* gas-phase protolysis Pt(acac)2 + HN(CH3)2 → Pt(N(CH3)2)(acac) + Hacac, Hacac: acetylacetone (enol), acac: acetylacetonate: ωB97X-D3(BJ) ΔS‡ (298 K, 1 bar, singlet path, vs. separated reactants) -158.7 J/(mol K), zero-point energy of the singlet transition state relative to the separated reactants -4.3 kJ/mol
* hydroxylated monoclinic HfO₂(1̄11) slab carrying 2.3 terminal OH groups, 2.3 bridging OH groups and 2.3 H₂O molecules per square nanometer of surface, surface O atom (bonded to H and Hf, and to In of the adsorbate; accepting an H bond from O; 0.3 Å below the adsorbate-free surface's top heavy atom) beside the adsorbed product of the step O-H* + InMe3 → O-InMe2* + CH4, coverage 0.76 per nm²: r2SCAN ΔSCF on r2SCAN+rVV10 geometries (remark: its lab check passed, but had no case like this; the product may have lower forms) O 1s binding energy (referenced to the vacuum level of the adsorbate-free surface, calibrated to one measured line) 536.39 eV, O 1s BE shift from the substrate signal 1.65 eV, initial-state contribution to the O 1s core-level shift relative to the substrate peak 0.79 eV, ΔBE_final(O 1s) vs. substrate peak 0.86 eV